At the DFT (r2SCAN) level, the Zr2TiZn3 (101) surface [P4/mmm] (12.2 Å film) shows a specific surface energy of 2.07 J/m^2.

At the DFT (r2SCAN) level, the LaAs2 (001) surface [P2_1/c] (5.1 Å film) shows a specific surface energy of 0.98 J/m^2.

At the DFT-PBEsol level, the Ni6Zn2Ge (10-10) surface [P-62m] (11.7 Å film) shows a specific surface energy of 2.01 J/m^2.

At the r²SCAN+rVV10 level, the (100) surface of Cs2SnBr4I2 [I4/mmm] (11.9 Å film) shows a specific surface energy of 0.18 J/m^2.

According to MACE-MPA-0 (machine-learned potential), the SrRuIrSi2 (100) surface [I-4m2] (6.2 Å film) has a specific surface energy of 1.65 J/m^2.

At the DFT (LDA) level, the (010) surface of Ca2N2I [C2/c] (8.1 Å film) (remark: doubtful: it includes the strain energy of another functional's geometry) shows a specific surface energy of 0.74 J/m^2.

At the mBEEF level, the HfTiMoPd (110) surface [P4mm] (9.1 Å film) shows a specific surface energy of 2.05 J/m^2.

According to hybrid DFT (HSE06), the YGe (100) surface [Pnma] (3.9 Å film) (remark: doubtful: it includes the strain energy of another functional's geometry) has a specific surface energy of 1.67 J/m^2.

At the hybrid DFT (HSE06) level, the Zr2In (001) surface [C2/m] (6.9 Å film) (remark: doubtful: it includes the strain energy of another functional's geometry) shows a specific surface energy of 1.50 J/m^2.

According to hybrid DFT (HSE06), the V8Ru (101) surface [I4/mmm] (11.2 Å film) (remark: doubtful: it includes the strain energy of another functional's geometry) has a specific surface energy of 2.95 J/m^2.

According to hybrid DFT (HSE06), the FeAuZn (100) surface [P4/nmm] (11.8 Å film) (remark: doubtful: it includes the strain energy of another functional's geometry) has a specific surface energy of 1.26 J/m^2.

At the PET-OMat-S+D3(BJ) (machine-learned potential) level, the RbKAuAs (110) surface [Ama2] (4.9 Å film) shows a specific surface energy of 0.52 J/m^2.